Compound  Space group  Theory  Result
Pt5NiMg4  P4/mmm  DFT (r2SCAN)  interband ε_2 at 3 eV 12; interband ε_2 at 5 eV 5.3
Ga3Nb2Ge  C2/m  DFT (r2SCAN)  interband ε_2 at 0.5 eV 45; interband ε_2 at 0.75 eV 42; interband ε_2 at 1 eV 44; interband ε_2 at 1.25 eV 35; interband ε_2 at 1.5 eV 30; interband ε_2 at 2 eV 25
Al3Ni2Ca  P6/mmm  DFT (r2SCAN)  interband ε_2 at 3 eV 14; interband ε_2 at 5 eV 7.4
V3CP  Cmcm  DFT (r2SCAN)  interband ε_2 at 0.5 eV 78; interband ε_2 at 0.75 eV 58; interband ε_2 at 1 eV 45; interband ε_2 at 1.25 eV 34; interband ε_2 at 1.5 eV 29; interband ε_2 at 2 eV 24
Al2GaCa2  C2/m  DFT (r2SCAN)  interband ε_2 at 0.5 eV 29; interband ε_2 at 0.75 eV 22; interband ε_2 at 1 eV 27; interband ε_2 at 1.25 eV 26; interband ε_2 at 1.5 eV 26; interband ε_2 at 2 eV 22
Ga3Au4AgSr2  P-4m2  DFT (r2SCAN)  interband ε_2 at 0.5 eV 70; interband ε_2 at 0.75 eV 41; interband ε_2 at 1 eV 27; interband ε_2 at 1.25 eV 24; interband ε_2 at 1.5 eV 22; interband ε_2 at 2 eV 13
AuSc2Si2  C2/m  DFT (r2SCAN)  interband ε_2 at 0.5 eV 55; interband ε_2 at 0.75 eV 40; interband ε_2 at 1 eV 22; interband ε_2 at 1.25 eV 18; interband ε_2 at 1.5 eV 16; interband ε_2 at 2 eV 17
Ga3MnLa  I-4m2  DFT (r2SCAN)  interband ε_2 at 3 eV 16; interband ε_2 at 5 eV 9.0
VCuZn2  P4/mmm  DFT (r2SCAN)  interband ε_2 at 3 eV 17; interband ε_2 at 5 eV 7.6
Al2La8Ge  C2/m  DFT (r2SCAN)  interband ε_2 at 0.5 eV 86; interband ε_2 at 0.75 eV 55; interband ε_2 at 1 eV 44; interband ε_2 at 1.25 eV 35; interband ε_2 at 1.5 eV 32; interband ε_2 at 2 eV 24
Ta4GeC2N  P-6m2  DFT (r2SCAN)  interband ε_2 at 0.5 eV 58; interband ε_2 at 0.75 eV 49; interband ε_2 at 1 eV 37; interband ε_2 at 1.25 eV 32; interband ε_2 at 1.5 eV 23; interband ε_2 at 2 eV 22
CuFeSc2  P4/mmm  DFT (r2SCAN)  interband ε_2 at 3 eV 9.5; interband ε_2 at 5 eV 6.6
AuCaBaSi3  Fmmm  DFT (r2SCAN)  interband ε_2 at 0.5 eV 9.1; interband ε_2 at 0.75 eV 15; interband ε_2 at 1 eV 23; interband ε_2 at 1.25 eV 10; interband ε_2 at 1.5 eV 11; interband ε_2 at 2 eV 16
Nb14Ba4O23  Cmmm  DFT (r2SCAN)  interband ε_2 at 3 eV 6.9; interband ε_2 at 5 eV 7.1
Al3Ba  Pmma  DFT (r2SCAN)  interband ε_2 at 3 eV 17; interband ε_2 at 5 eV 3.5
Cu2BaSb2  I4/mmm  DFT (r2SCAN)  interband ε_2 at 0.5 eV 23; interband ε_2 at 0.75 eV 17; interband ε_2 at 1 eV 30; interband ε_2 at 1.25 eV 23; interband ε_2 at 1.5 eV 18; interband ε_2 at 2 eV 15
Ga7Ni5Y  Imm2  DFT (r2SCAN)  interband ε_2 at 3 eV 17; interband ε_2 at 5 eV 12
Sn5AsTe4  I4  r2SCAN+rVV10  interband ε_2 at 0.5 eV 5.9; interband ε_2 at 0.75 eV 1.6; interband ε_2 at 1 eV 5.3; interband ε_2 at 1.25 eV 26; interband ε_2 at 1.5 eV 65; interband ε_2 at 2 eV 46
Ti6BTe2  P-62m  DFT (r2SCAN)  interband ε_2 at 0.5 eV 53; interband ε_2 at 0.75 eV 46; interband ε_2 at 1 eV 39; interband ε_2 at 1.25 eV 33; interband ε_2 at 1.5 eV 30; interband ε_2 at 2 eV 21
AuMn3N  Pm-3m  DFT (r2SCAN)  interband ε_2 at 0.5 eV 20; interband ε_2 at 0.75 eV 15; interband ε_2 at 1 eV 13; interband ε_2 at 1.25 eV 13; interband ε_2 at 1.5 eV 14; interband ε_2 at 2 eV 20
PtIrMoV  Pmmm  DFT (r2SCAN)  interband ε_2 at 0.5 eV 43; interband ε_2 at 0.75 eV 36; interband ε_2 at 1 eV 35; interband ε_2 at 1.25 eV 38; interband ε_2 at 1.5 eV 39; interband ε_2 at 2 eV 42
GaCu5Si  Cmcm  DFT (r2SCAN)  interband ε_2 at 0.5 eV 59; interband ε_2 at 0.75 eV 53; interband ε_2 at 1 eV 37; interband ε_2 at 1.25 eV 35; interband ε_2 at 1.5 eV 33; interband ε_2 at 2 eV 19
PdNb5Ta4  P4/mmm  DFT (r2SCAN)  interband ε_2 at 3 eV 16; interband ε_2 at 5 eV 16
GaBa2SbN  P2_1/m  r2SCAN+rVV10  interband ε_2 at 3 eV 8.4; interband ε_2 at 5 eV 7.1
Ga5W2  P4/mbm  DFT (r2SCAN)  interband ε_2 at 3 eV 16; interband ε_2 at 5 eV 19
Nb6Pd5Au  Immm  DFT (r2SCAN)  interband ε_2 at 0.5 eV 63; interband ε_2 at 0.75 eV 49; interband ε_2 at 1 eV 45; interband ε_2 at 1.25 eV 44; interband ε_2 at 1.5 eV 38; interband ε_2 at 2 eV 20
AlNiCa  Pbcm  DFT (r2SCAN)  interband ε_2 at 0.5 eV 60; interband ε_2 at 0.75 eV 46; interband ε_2 at 1 eV 31; interband ε_2 at 1.25 eV 26; interband ε_2 at 1.5 eV 21; interband ε_2 at 2 eV 16
ZnAgSr  Imm2  DFT (r2SCAN)  interband ε_2 at 3 eV 4.2; interband ε_2 at 5 eV 3.2
Nb2AuB2  Cmmm  DFT (r2SCAN)  interband ε_2 at 3 eV 14; interband ε_2 at 5 eV 11
LuRa2PoO6  Fm-3m  DFT (r2SCAN)  interband ε_2 at 0.5 eV 0.00; interband ε_2 at 0.75 eV 0.00; interband ε_2 at 1 eV 0.00; interband ε_2 at 1.25 eV 0.00; interband ε_2 at 1.5 eV 0.05; interband ε_2 at 2 eV 2.8
Zn8Ru3La3  Immm  DFT (r2SCAN)  interband ε_2 at 3 eV 11; interband ε_2 at 5 eV 6.0
Cu2Sr3Si3  Cmcm  DFT (r2SCAN)  interband ε_2 at 0.5 eV 26; interband ε_2 at 0.75 eV 17; interband ε_2 at 1 eV 18; interband ε_2 at 1.25 eV 15; interband ε_2 at 1.5 eV 14; interband ε_2 at 2 eV 13